Calculated properties

Formula & Space group & System & Functional & Remark & Result \\
\hline
pristine (110) facet of rutile-type TiO$_{2}$ & - & O atom (in C5H7O2; bonded to C, and to Ti of the surface; one of 2 alike) of reacted acetylacetone (enol) (split into C5H7O2 (on Ti) and H (on O)), coverage 0.87 per nm² & r2SCAN ΔSCF on r2SCAN+rVV10 geometries & other products may be lower & BE(O 1s) relative to E$_{vac}$ of the surface prior to adsorption (single-line experimental calibration) 537.46 eV; binding energy offset of the oxygen 1s photoemission peak from the substrate's own peak 1.40 eV; O 1s core-level shift excluding final-state screening, relative to the same line of the substrate 0.45 eV; final-state contribution to the O 1s core-level shift relative to the substrate peak 0.95 eV \\
Ge(100) 2×1 with each dimer OH-capped on one atom and H-capped on the other, the OH-capped atoms all on the same side of the row, and 1.6 F per nm² substituted for OH & - & removal of one surface atom as GeF(g), 1.28 nm² cell & rev-vdW-DF2//r2SCAN+rVV10 & not checked against measurements; an upper bound & removal energy at the easiest site found, with any ligands taken from the surface 4.18 eV \\
amorphous SiO2 with 4.1 F per nm² & - & etch step (*O)3SiF + COF2(g) → (*O)2SiF2 + *OCOF (COF2 breaking the Si-O back bond), at the Si that starts bonded to F at 1.56, O at 1.61, O at 1.62 and O at 1.64 Å, whose 1.64 Å bond breaks, 1.45 nm² cell & r2SCAN+rVV10 & one patch of a glass that a learned potential made; one site of one small amorphous model; the surface is metastable, as it has a lower form; charges from the smooth valence density & Σq_Bader (gas-derived atoms, TS) -0.29 e; Σq_Bader (gas-derived atoms, products adsorbed) -0.29 e \\
wurtzite ZnS doped with 50% Cd on the cation sites & - & stress-free, one quasi-random Zn24Cd24S48 cell & HSE06 & not checked against measurements & square of the thickness-mode electromechanical coupling factor k$_{t}$ 0.9 % \\
reactant complex of the gas-phase abstraction Ti(N(CH3)2)2Cl2 + H → Ti(CH3NCH2)(N(CH3)2)Cl2 + H2 & - & doublet & ωB97X-D3(BJ) & - & carbon–hydrogen distance for the bond that the reaction cleaves 1.10 Å; Mayer bond order of the C–H bond broken in the reaction 0.93; interatomic distance for the H-H bond made in the reaction 3.00 Å; H–H Mayer bond order (bond formed in the reaction) 0.00 \\
Pb2ZrTiO6 & R3m & Pt on Ti's site & r2SCAN & this charge state isn't settled & Bader charge of the Pt atom in charge state +4 1.87 e \\
Si-I & - & (C$_\text{Si}$ + S$_\text{Si}$) complex, in its lowest form at each charge & DD-r2SCAN & - & donor level (+/0) above E$_{v}$ 0.41 eV; pressure coefficient of ε(+1/0) − E$_{V}$ -13 meV/GPa; pressure coefficient of the (+1/0) transition level relative to the conduction band, as depth below the CBM -4 meV/GPa \\
amorphous Ga-Zn-O with Ga:Zn = 1:2 & - & nearest metal to an H on metal at interstitial H (charge -1) & r2SCAN ΔSCF & not checked against measurements; a learned potential made the glass; some sites include a lasting rearrangement of the glass; most sites probably have a lower form & Ga 2p binding energy shift scatter (1σ, 7 sites where the selected atom is Ga) 0.20 eV; Zn 2p binding energy shift scatter (1σ, 22 sites where the selected atom is Zn) 0.26 eV \\
surface reaction HCl* + O* → OH* + Cl* on the Al-terminated NiAl(100) surface & - & - & harmonic transition-state theory on rev-vdW-DF2 & this method missed its lab check on barriers; no saddle, as the path falls straight to the products; a reactant or product has no intact minimum & base-10 logarithm of the per-site reverse rate constant in s⁻¹ at 300 °C and unit coverages -1.4 \\
bare TiN(100) surface & - & surface Ti atom (bonded to H and 5 N; 0.1 Å above the adsorbate-free surface's top heavy atom) beside the adsorbed product of the step H2S → SH* + H* (H2S dissociates at a bond to H), coverage 0.86 per nm² & PBEsol ΔSCF on r2SCAN+rVV10 geometries & its lab check passed, but had no case like this; the product may have lower forms & binding energy offset of the titanium 2p3/2 photoemission peak from the substrate's own peak 0.13 eV \\
wurtzite AlN & - & point defect As$_\text{Al}$, net spin 1 μB at charge +1 and 0 μB at charge 0 & r2SCAN & one charge is never the lowest (negative U); this method missed its lab check & donor level (+/0) above E$_{v}$ 2.43 eV; donor level (+/0) below E$_{c}$ 2.47 eV \\
gaseous InH(OtBu) & - & name: (tert-butoxo)hydridoindium & binary-encounter-Bethe (BEB) theory on G0W0 levels//ωB97X-D3(BJ) & not checked against measurements & total electron-impact ionization cross section at 8 eV 0.0254 Å²; total electron-impact ionization cross section at 10 eV 0.354 Å²; total electron-impact ionization cross section at 12 eV 1.02 Å²; total electron-impact ionization cross section at 15 eV 2.93 Å²; total electron-impact ionization cross section at 20 eV 6.99 Å²; total electron-impact ionization cross section at 30 eV 12.7 Å² \\
Si(OEt)4 adsorbed on bare hexagonal La2O3(0001) & - & coverage 0.83 per nm², intact & RPBE-D3//r2SCAN+rVV10 & not checked against measurements & adsorption energy (negative if bound) -1.85 eV \\
HfZrO4 & Pc & interstitial N, net spin 0 μB at charge +1 and 1 μB at charge 0 & HISS & a lower electronic state was found; one vibration describes it poorly; the carrier changes its orbital on the way; the host also self-traps holes; such barriers missed their lab check, and real ones can be far lower & E$_{b}$,p (classical, CC diagram, q = 0 before capture) 0.32 eV; Marcus barrier height for hole trapping at the defect with charge 0 0.00 eV \\
ferroelectric orthorhombic HfO$_{2}$ & - & (Sr$_\text{Hf}$ + Sr$_\text{Hf}$) complex, charge 0, spin 1, about C1 symmetry, nucleus: Hf with 7 O at 2.02 to 2.27 Å, 4.01 Å from the atom with the most spin & HSE06 & the electron may be partly the host's own; the isotropic part lacks core polarization & A$_{iso}$(¹⁷⁷Hf) 12.4 MHz; ¹⁷⁷Hf anisotropic hyperfine parameter b (A∥ = a + 2b) 2.91 MHz \\
HfSiO4 & I41/amd & Ti on Hf's site, charge -1, spin 1/2, about D2d symmetry, nucleus: O with 1 Si at 1.62 Å and 2 Hf at 2.12 to 2.25 Å, 4.05 Å from the atom with the most spin, mean of 8 alike & DD-PBE0 on HSE06 geometries & - & isotropic ¹⁷O HFCC -0.21 MHz; electron–nuclear dipolar coupling constant T for ¹⁷O (A∥ = A$_{iso}$ + 2T) -0.19 MHz; integrated spin magnetization in the atom's Voronoi volume 0.000 electrons \\